Compound  Symmetry  System  Theory  Result
GdNiC2  Amm2  -  DFT-r2SCAN  formation energy -0.39 eV/atom
AuSeO3  P-1  -  DFT-r2SCAN  shear modulus 12 GPa; Young's modulus 29 GPa
KMoO(PO4)Cl  P4/nmm  -  harmonic phonons (r2SCAN+U, with PBEsol+U's Born charges)  lowest optical phonon at Γ (negative if imaginary) by r2SCAN+U -29 cm⁻¹; highest phonon at Γ without the LO shift by r2SCAN+U 1147 cm⁻¹; lowest phonon among the waves that double the cell (negative if imaginary) by r2SCAN+U -29 cm⁻¹; most imaginary phonon (negative, or 0 if there is none) by r2SCAN+U -29 cm⁻¹; top of the phonon spectrum by r2SCAN+U 1175 cm⁻¹
Ba2WO5  Pnma  (001) surface  DFT-r2SCAN  surface energy 0.48 J/m2